Computed values

gaseous GeMe2(NH2), name: amidodimethylgermanium by ωB97M-V//ωB97X-D3(BJ) → Ge 4p share of the orbital emptied by vertical ionization 48 %, N 2p share of the orbital emptied by vertical ionization 17 %, Ge 4s share of the orbital emptied by vertical ionization 14 %, C 2p share of the orbital emptied by vertical ionization 10 %, H 1s share of the orbital emptied by vertical ionization 6 %, share of the orbital emptied by vertical ionization that lies outside the free atoms' occupied shells 4 %
gaseous Ge(OH)(dmamp), name: (1-dimethylamino-2-methyl-2-propoxo)(hydroxo)germanium by ωB97M-V//ωB97X-D3(BJ) → Ge 4p share of the orbital emptied by vertical ionization 30 %, O 2p share of the orbital emptied by vertical ionization 27 %, Ge 4s share of the orbital emptied by vertical ionization 27 %, C 2p share of the orbital emptied by vertical ionization 6 %, N 2p share of the orbital emptied by vertical ionization 5 %, root-mean-square radius of the orbital emptied by vertical ionization 1.9 Å
gaseous GeH3(SiH3), name: (silyl)germane by ωB97M-V//ωB97X-D3(BJ) → Ge 4p share of the orbital emptied by vertical ionization 36 %, Si 3p share of the orbital emptied by vertical ionization 34 %, H 1s share of the orbital emptied by vertical ionization 24 %, share of the orbital emptied by vertical ionization that lies outside the free atoms' occupied shells 5 %, root-mean-square radius of the orbital emptied by vertical ionization 1.8 Å
gaseous GeMe(OH), name: hydroxo(methyl)germanium by ωB97M-V//ωB97X-D3(BJ) → Ge 4p share of the orbital emptied by vertical ionization 36 %, Ge 4s share of the orbital emptied by vertical ionization 22 %, C 2p share of the orbital emptied by vertical ionization 21 %, O 2p share of the orbital emptied by vertical ionization 11 %, share of the orbital emptied by vertical ionization that lies outside the free atoms' occupied shells 4 %, root-mean-square radius of the orbital emptied by vertical ionization 1.8 Å
gaseous GeCl, name: chlorogermylidyne radical by ωB97M-V//ωB97X-D3(BJ) → Ge 4p share of the orbital emptied by vertical ionization 86 %, Cl 3p share of the orbital emptied by vertical ionization 10 %, share of the orbital emptied by vertical ionization that lies outside the free atoms' occupied shells 4 %, root-mean-square radius of the orbital emptied by vertical ionization 1.7 Å
gaseous GeMe2, name: dimethylgermanium by ωB97M-V//ωB97X-D3(BJ) (remark: a structure keeps a stray imaginary mode) → Ge 4p share of the orbital emptied by vertical ionization 46 %, C 2p share of the orbital emptied by vertical ionization 21 %, Ge 4s share of the orbital emptied by vertical ionization 21 %, H 1s share of the orbital emptied by vertical ionization 7 %, root-mean-square radius of the orbital emptied by vertical ionization 1.8 Å
gaseous GeH2(SiH3), name: dihydrido(silyl)germanium by ωB97M-V//ωB97X-D3(BJ) → Ge 4p share of the orbital emptied by vertical ionization 78 %, H 1s share of the orbital emptied by vertical ionization 8 %, Ge 4s share of the orbital emptied by vertical ionization 6 %, share of the orbital emptied by vertical ionization that lies outside the free atoms' occupied shells 4 %, root-mean-square radius of the orbital emptied by vertical ionization 1.8 Å
gaseous GeMe2Cl, name: chlorodimethylgermanium by ωB97M-V//ωB97X-D3(BJ) → Ge 4p share of the orbital emptied by vertical ionization 50 %, Ge 4s share of the orbital emptied by vertical ionization 14 %, C 2p share of the orbital emptied by vertical ionization 12 %, Cl 3p share of the orbital emptied by vertical ionization 12 %, H 1s share of the orbital emptied by vertical ionization 6 %, root-mean-square radius of the orbital emptied by vertical ionization 1.8 Å
gaseous GeEtCl, name: chloro(ethyl)germanium by ωB97M-V//ωB97X-D3(BJ) → Ge 4p share of the orbital emptied by vertical ionization 34 %, C 2p share of the orbital emptied by vertical ionization 27 %, Ge 4s share of the orbital emptied by vertical ionization 16 %, Cl 3p share of the orbital emptied by vertical ionization 13 %, H 1s share of the orbital emptied by vertical ionization 6 %, root-mean-square radius of the orbital emptied by vertical ionization 1.9 Å
gaseous GeH2(NH2), name: amidodihydridogermanium by ωB97M-V//ωB97X-D3(BJ) → Ge 4p share of the orbital emptied by vertical ionization 53 %, N 2p share of the orbital emptied by vertical ionization 20 %, Ge 4s share of the orbital emptied by vertical ionization 13 %, H 1s share of the orbital emptied by vertical ionization 10 %, root-mean-square radius of the orbital emptied by vertical ionization 1.7 Å
gaseous GeHF, name: fluorogermylene by ωB97M-V//ωB97X-D3(BJ) → Ge 4p share of the orbital emptied by vertical ionization 42 %, H 1s share of the orbital emptied by vertical ionization 25 %, Ge 4s share of the orbital emptied by vertical ionization 20 %, F 2p share of the orbital emptied by vertical ionization 10 %, root-mean-square radius of the orbital emptied by vertical ionization 1.6 Å